Computed values

MgZn2O3 (magnesium zinc oxide) (space group P3m1, #156), at 16 GPa by DFT-PBE (remark: doubtful) -> mh* (harmonic average over directions) 0.693 mₑ
AlGa3O6 (aluminum gallium oxide) (space group R3, #146), +2% biaxial strain in the (0001) plane by PBE+D3 -> mh* (harmonic average over directions) 1.737 mₑ, strain energy Es 10.28 meV/atom, direction-averaged in-plane stress σip (positive for tension) 8.828 GPa
Ba2ZrSnO6 (space group P4/mmm), +3% uniaxial strain along [001] by DFT (LDA) (remark: doubtful) -> mh* (harmonic average over directions) 1.367 mₑ
low clinoenstatite magnesium metasilicate, -0.8% biaxial strain in the (010) plane by DFT-r2SCAN (remark: doubtful) -> mh* (harmonic average over directions) 6.133 mₑ
Al3AsSb2 (space group Imm2) by DFT-PBE -> mh* (harmonic average over directions) 0.178 mₑ, Hill-averaged shear modulus GH 31.80 GPa, E_VRH 79.83 GPa
Rb4Au6S5 (rubidium gold sulfide) (space group P31m, #157) by DFT-PBEsol (remark: doubtful) -> mh* (harmonic average over directions) 2.777 mₑ
CaSnO2 (space group P4mm) by DFT-PBE (remark: doubtful) -> mh* (harmonic average over directions) 1.070 mₑ
beta-trisilicon tetranitride by DFT-PBE -> mh* (harmonic average over directions) 1.039 mₑ
W3MoS8 (tungsten molybdenum sulfide) (space group Imm2, #44), +0.75% biaxial strain in the (010) plane by GFN1-xTB (tight binding) -> mh* (harmonic average over directions) 0.738 mₑ, strain energy Es 1.343 meV/atom, direction-averaged in-plane stress σip (positive for tension) 1.650 GPa
AgAl5S8 (space group F-43m) by DFT-PBE -> mh* (harmonic average over directions) 1.062 mₑ
Hg2Li4SiGeO8 (space group Pm, #6) by DFT-r2SCAN (remark: doubtful) -> mh* (harmonic average over directions) 1.430 mₑ
Li2TaNbO6 (lithium tantalum niobium oxide) (space group Fm-3m, #225) by DFT-PBE (remark: doubtful) -> mh* (harmonic average over directions) 1.657 mₑ